Computed values

Crystal & System & Functional & Height of C above the clean surface's top atoms [Å] & Distance from C to the nearest Al [Å] & Distance from C to the nearest Cu [Å] & Bader charge of C [e] \\
\hline
transition state for diffusion of C into the Al-terminated θ-CuAl2(001) surface & carbon coverage 1.4 nm⁻², connecting the most favorable sites at most 2.15 Å and 2.15–4.3 Å beneath the surface & rev-vdW-DF2 & -2.66 & 1.99 & 2.21 & -2.55 \\